Simulation summary

Compound & Space group & Functional & Bulk modulus [GPa] \\
\hline
CuSnSb & F$\bar{4}$3m, no. 216 & DFT (r2SCAN) & 70 \\
Sc$_8$As$_3$Se$_4$ & C2/m, no. 12 & DFT (r2SCAN) & 84 \\
Hf$_6$VAs$_2$ & P$\bar{6}$2m, no. 189 & DFT (r2SCAN) & 134 \\
MnCu6Al & P-6m2 & DFT (r2SCAN) & 145 \\